Calculations on TiCo₂Al₅ (I4/mmm) with r²SCAN yield a density of electronic states g(E) within roughly 0.4 eV on either side of the Fermi level of 0.432 states/eV per atom.